Calculated properties

- C20H10CoN12 in P-1, no. 2: r2SCAN+rVV10 and HSE06 highest polar LO phonon frequency 3209 cm⁻¹
- CoPdTeO6 in P-31c, no. 163: r2SCAN+U vib. free energy (50 K) 74 meV atom⁻¹, vib. free energy (100 K) 73 meV atom⁻¹, vib. free energy (200 K) 66 meV atom⁻¹, vib. free energy (298 K) 52 meV atom⁻¹, vib. free energy (600 K) -24 meV atom⁻¹, vib. free energy (1000 K) -180 meV atom⁻¹
- SrNb2O6 in C2/m: r2SCAN (remark: without LO-TO splitting) highest optical phonon frequency at Γ 858 cm⁻¹
- Fe5B3 in I4/mcm, no. 140: r2SCAN average on-site force constant of Fe 222 N/m, average on-site force constant of B 182 N/m